DFT results

Formula	Theory	Remark	Electronic contribution to the reaction energy [eV]	Gibbs reaction energy at 200 °C, all gases at 1 bar each [eV]	Gibbs reaction energy at 300 °C, all gases at 1 bar each [eV]	Gibbs reaction energy at 400 °C, all gases at 1 bar each [eV]
the reaction Rh(C2H4)2Cp(g) + 25/2 N2O(g) → Rh(s) + 2 C2H4(g) + 5 CO2(g) + 25/2 N2(g) + 5/2 H2O(g)	r²SCAN+rVV10//rev-vdW-DF2	this method missed its lab check, putting depositions too far uphill	-30.88	-37.60	-38.88	-40.17
overall ALD reaction Ru(CH₂CHCHCH₂)(CO)₃(g) + 11 O₃(g) → Ru(s) + 7 CO₂(g) + 3 H₂(g) + 11 O₂(g)	optB88-vdW//rev-vdW-DF2	this method missed its lab check, putting depositions too far uphill	-38.05	-43.93	-45.10	-46.24
the reaction MoHCp(CO)3(g) + 5/2 N2H4(g) → Mo(s) + 5 HCN(g) + 3 CO(g) + 11/2 H2(g)	rev-vdW-DF2	this method missed its lab check, putting depositions too far uphill	8.19	-0.17	-1.58	-2.99
the reaction Ir(CH2CHCHCH2)Cp(g) + 1/4 N2H4(g) → Ir(s) + CpH(g) + CH2CHCHCH2(g) + 1/4 N2(g)	r²SCAN+rVV10//rev-vdW-DF2	this method missed its lab check, putting depositions too far uphill	-0.56	-1.52	-1.71	-1.89